Computed values

formula; symmetry; system; theory; remark; result; expt.
zinc-blende GaAs; F-43m; (110)-oriented surface, d_slab = 16.3 Å; WC+SOC; -; theoretical smallest direct gap 0.651 eV; bulk GaAs (F-43m): band gap = 1.43 eV (bulk)
monoclinic Ge1 Pt2 Si1; P21/m; (010)-oriented surface, d_slab = 3.7 Å; rSCAN; -; work function 5.1 eV; -
Hf1 Pt1 S6 Zr1; -; freestanding sheet; r²SCAN; doubtful: the cell and its end members may not have kept one structure; energy of mixing from HfPt2S6 and HfZr2S6 as such sheets 45.34 meV/atom; -
tetragonal Ge5 Hf1 N8; I-4; point defect Sb(Ge) (site 2 of 2), 1 out of 10; GGA-PBEsol; -; "theoretical widest gap near the Fermi level 0.519 eV; theoretical gap between filled and empty levels 0.000 eV"; -
CaF2-type PtAl2; -; point defect Va(Pt)[0], Pt-rich environment, 24 atoms per supercell; r²SCAN; -; defect formation energy 4.1 eV; -
orthorhombic C1 N2 Ti3; Cmmm; (010)-oriented surface, d_slab = 12.7 Å; GGA-PBEsol; -; density of states within about 0.2 eV of the Fermi level 0.355 states/eV per atom; -
monoclinic Ge1 N4 Si2; P21/m; (010)-oriented surface, d_slab = 7.4 Å; GGA-PBEsol; -; electron affinity 4.9 eV; -
monoclinic C1 Si1; C2/m; (100)-oriented surface, d_slab = 14.9 Å; HSE; -; ionization potential 4.6 eV; C1 Si1 (cubic, F-43m): ionisation energy = 7 eV (photoemission threshold)
monoclinic Ge4 Si7 Sn3; Cm; -; WC; doubtful: it includes the strain energy of another functional's geometry; energy of formation 0.1 eV per atom; -
monoclinic B1 N2 Sc1; C2/m; (001)-oriented surface, d_slab = 9.9 Å; BLYP; doubtful: it includes the strain energy of another functional's geometry; surface energy 0.3 J/m²; -
delafossite CuAlO2; R-3m; Zn substituting for Cu, 1 in 7; GGA-PBEsol; -; substitution energy 0.6 eV; -
tetragonal Ni1 Ru1 Si4; P4/mmm; -; GGA-PBE; -; lowest optical phonon at the zone centre (negative if imaginary) 123.5 cm⁻¹; -